First-principles data

r2SCAN ΔSCF on r2SCAN+rVV10 geometries run on clean Mo(110), surface Mo atom (bonded to H and 10 Mo, and to C of the adsorbate; 0.1 Å above the adsorbate-free surface's top heavy atom; one of 2 alike) beside reacted SiH2(NEt2)2 (split into C8H21N2Si (on Mo) and H (on Mo)), coverage 0.65 per nm² (remark: its lab check passed, but had no case like this; other products may be lower) finished: Mo 3d5/2 BE (vs. E_F, one-point calibration to experiment) = 227.82 eV, Mo 3d5/2 binding energy shift relative to the substrate peak = -0.08 eV, Mo 3d5/2 XPS shift due to initial-state effects, measured from the substrate's own peak = 0.03 eV, relaxation contribution to the Mo 3d5/2 chemical shift with respect to the substrate peak = -0.11 eV